DFT results

Q: What does rev-vdW-DF2 give for the (100) surface of WRh (Pmma) (6.6 Å film) (remark: doubtful: it includes the strain energy of another functional's geometry)?
A: The surface energy is 3.0 J/m2.

Q: What does r2SCAN give for a (010)-oriented film of Ta3Al intermetallic (thickness t ≈ 10 Å (ordered-cell indices), Ga substitution at the outermost Al sites)?
A: The density of states within about 0.2 eV of the Fermi level is 0.722 states/eV per atom.

Task: estimate the r2SCAN result for a (101)-oriented film of TaIr intermetallic (slab thickness ca. 11 Å, Miller indices {210} in the underlying cubic lattice, Pd substitution at the outermost Ir positions).
Answer: density of states within about 0.2 eV of the Fermi level 0.779 states/eV per atom

Task: estimate the r2SCAN result for neutral Mg_Pd in BaMg4Pd intermetallic (Pmma) (supercell size: 24 atoms).
Answer: mean outward shift of the defect site's first shell of neighbours 0.149 Å and largest shift of a host atom 0.207 Å